Simulation summary

Task: estimate the hybrid DFT (HSE06) result for the complex formed by a Li-for-Zn substitution and a Na-for-Zn substitution (Li$_{Zn}$–Na$_{Zn}$) in O1 Zn1 (remark: a level of Li_Zn–Na_Zn(0) may be missing; at or just beyond a band edge in HSE06).
Answer: (-1/0) CTL above the VBM -0.01 eV and (-1/0) CTL below the CBM 2.54 eV

Task: estimate the DD-RSH-CAM result for a P-on-In antisite defect (P$_{In}$) in ordered In$_{0.5}$Al$_{0.5}$P [P$\bar{4}$m2, No. 115].
Answer: (-2/-1) CTL above the VBM 2.26 eV and (-2/-1) CTL below the CBM 0.12 eV

Task: estimate the r2SCAN+rVV10 with HSE06 band edges result for a vacancy on the Sn sublattice (V$_{Sn}$) in Ag2 Se1 Sn1 Te2 [Cmc2$_{1}$, No. 36].
Answer: (-1/0) CTL above the VBM 0.39 eV and (-1/0) CTL below the CBM 0.14 eV

Q: What does hybrid DFT (HSE06) give for C on Si's site next to O on C's site in 4H-SiC [P63mc]?
A: The (+1/+2) CTL above the VBM is 1.30 eV, the (+1/+2) CTL below the CBM is 1.84 eV, the (0/+1) CTL above the VBM is 2.52 eV and the (0/+1) CTL below the CBM is 0.62 eV.

Task: estimate the r2SCAN+rVV10 with HSE06 band edges result for a F-for-Se substitution (F$_{Se}$) in ordered MoSe$_{1.5}$S$_{0.5}$ [P3m1, No. 156] (site 1a at 0 0 0.62).
Answer: (0/+1) CTL above the VBM 0.76 eV and (0/+1) CTL below the CBM 0.46 eV

Q: What does hybrid DFT (HSE06) give for a vacancy on the Se sublattice (V$_{Se}$) in 2H-ZnSe?
A: The (0/+2) CTL above the VBM is 1.41 eV and the (0/+2) CTL below the CBM is 1.04 eV.

Q: What does r2SCAN+rVV10 with HSE06 band edges give for a vacancy on the Mg sublattice (V$_{Mg}$) in Ag1 In1 Mg2 Se4 [Cm, No. 8] (site 2a at 0.23 0 0.58)?
A: The (-1/0) CTL above the VBM is 0.09 eV, the (-1/0) CTL below the CBM is 1.07 eV, the (-2/-1) CTL above the VBM is 0.92 eV and the (-2/-1) CTL below the CBM is 0.24 eV.

Task: estimate the PBE0 result for the complex formed by a S-for-O substitution and a Ti-for-Ga substitution (S$_{O}$–Ti$_{Ga}$) in monoclinic Ga$_{2}$O$_{3}$.
Answer: (+1/+3) CTL above the VBM 1.67 eV and (0/+1) CTL above the VBM 3.76 eV

Task: estimate the r2SCAN with HSE06 band edges result for a vanadium-for-Co substitution in Co3 O6 Y1 [C2/m, No. 12] (site 4h at 0 0.17 0.5).
Answer: (+1/+2) CTL above the VBM 1.33 eV, (+1/+2) CTL below the CBM 2.84 eV, (0/+1) CTL above the VBM 2.36 eV, (0/+1) CTL below the CBM 1.81 eV, (-1/0) CTL above the VBM 3.06 eV and (-1/0) CTL below the CBM 1.11 eV

Task: estimate the DD-RSH-CAM result for a vacancy on the S sublattice (V$_{S}$) in Bi3 In5 S12 [C2/m, No. 12] (site 4i at 0.19 0 0.35) (remark: further charges may be stable).
Answer: (0/+2) CTL above the VBM 1.71 eV and (0/+2) CTL below the CBM 0.52 eV

Q: What does hybrid DFT (HSE06) give for interstitial H (H$_{i}$) in ordered In$_{0.25}$Al$_{0.75}$As [P$\bar{4}$3m, No. 215]?
A: The (-1/+1) CTL above the VBM is 1.04 eV and the (-1/+1) CTL below the CBM is 1.13 eV.

Q: What does hybrid DFT (HSE06) give for a C-for-N substitution (C$_{N}$) in B1 Ba2 F1 N2 [Pnma, No. 62] (site 4c at 0.31 0.25 0.74)?
A: The (0/+1) CTL above the VBM is 0.74 eV, the (0/+1) CTL below the CBM is 2.95 eV, the (-1/0) CTL above the VBM is 1.53 eV and the (-1/0) CTL below the CBM is 2.16 eV.

Q: What does r2SCAN with HSE06 band edges give for a native S interstitial (S$_{i}$) in monoclinic Ga$_{2}$S$_{3}$?
A: The (+1/+2) CTL above the VBM is 0.40 eV, the (+1/+2) CTL below the CBM is 2.54 eV, the (0/+1) CTL above the VBM is 0.57 eV, the (0/+1) CTL below the CBM is 2.38 eV, the (-2/0) CTL above the VBM is 2.26 eV and the (-2/0) CTL below the CBM is 0.68 eV.

Task: estimate the PBE0 result for Sr on Hf's site next to Ta on Hf's site in HfO2 [Pca21].
Answer: (-2/-1) CTL above the VBM 5.37 eV

Q: What does r2SCAN+rVV10 with HSE06 band edges give for Sb on Ge's site in Cu2CdGeTe2Se2 [C2]?
A: The (0/+1) CTL above the VBM is 0.50 eV and the (0/+1) CTL below the CBM is 0.28 eV.

Task: estimate the r2SCAN with HSE06 band edges result for a Zn-for-In substitution (Zn$_{In}$) in In1 N1.
Answer: (-1/0) CTL above the VBM 0.09 eV and (-1/0) CTL below the CBM 0.59 eV

Task: estimate the r2SCAN with HSE06 band edges result for a Ni-for-Sr substitution (Ni$_{Sr}$) in Ba1 O3 Sr2 [P$\bar{3}$m1, No. 164].
Answer: (0/+1) CTL above the VBM 0.97 eV, (0/+1) CTL below the CBM 3.19 eV, (-1/0) CTL above the VBM 3.06 eV, (-1/0) CTL below the CBM 1.09 eV, (-2/-1) CTL above the VBM 3.82 eV and (-2/-1) CTL below the CBM 0.33 eV

Task: estimate the hybrid DFT (HSE06) result for an I-for-Se substitution (I$_{Se}$) in Cu1 P2 Se1 [Pbca, No. 61].
Answer: (0/+1) CTL above the VBM 0.55 eV, (0/+1) CTL below the CBM 0.91 eV, (-1/0) CTL above the VBM 0.95 eV and (-1/0) CTL below the CBM 0.51 eV

Task: estimate the r2SCAN with HSE06 band edges result for F vacancy in BaAlF5 [P21/c] (site 4e at 0.43 0.62 0.45).
Answer: (0/+1) CTL above the VBM 7.41 eV, (0/+1) CTL below the CBM 2.26 eV, (-1/0) CTL above the VBM 8.24 eV and (-1/0) CTL below the CBM 1.43 eV

Task: estimate the hybrid DFT (HSE06) result for Mg on Ga's site next to Zn on Ga's site in zinc-blende GaP [F-43m].
Answer: (-2/-1) CTL above the VBM 0.39 eV and (-2/-1) CTL below the CBM 1.85 eV

Q: What does hybrid DFT (HSE06) give for a Ta-for-Mo substitution (Ta$_{Mo}$) in I1 Mo1 O6 Rb1 [Pna2$_{1}$, No. 33]?
A: The (-1/+1) CTL above the VBM is 1.27 eV and the (-1/+1) CTL below the CBM is 2.48 eV.

Q: What does hybrid DFT (HSE06) give for the complex formed by a N-for-O substitution and a vacancy on the O sublattice (N$_{O}$–V$_{O}$) in c-In$_{2}$O$_{3}$ (remark: the host may rearrange around N_O–v_O(+4))?
A: The (+1/+4) CTL above the VBM is 0.97 eV and the (+1/+4) CTL below the CBM is 1.64 eV.

Task: estimate the r2SCAN with HSE06 band edges result for a Sb-for-Sn substitution (Sb$_{Sn}$) in dolomite-type MgSn(BO$_{3}$)$_{2}$.
Answer: (-1/+1) CTL above the VBM 4.05 eV and (-1/+1) CTL below the CBM 1.79 eV

Task: estimate the hybrid DFT (HSE06) result for the complex formed by a F-for-O substitution and a P-for-Si substitution (F$_{O}$–P$_{Si}$) in O4 Si1 Zr1 [I4$_{1}$/amd, No. 141] (remark: some electrons of F_O–P_Si(-4) may be the host's own).
Answer: (-4/0) CTL above the VBM 5.99 eV and (-4/0) CTL below the CBM 0.46 eV